DFT results

## gaseous [CuCl]2, name: copper monochloride dimer
ωB97M-V//ωB97X-D3(BJ) results
weight of Cu-centered 4s orbitals in the rearranged anion's excess-electron orbital: 78 %
weight of Cl-centered 3p orbitals in the rearranged anion's excess-electron orbital: 9 %
weight of Cu-centered 3d orbitals in the rearranged anion's excess-electron orbital: 4 %
contribution from outside the free atoms' occupied shells to the added electron's orbital in the rearranged anion: 7 %
spatial extent (rms radius) of the excess-electron orbital in the anion at its rearranged geometry: 2.1 Å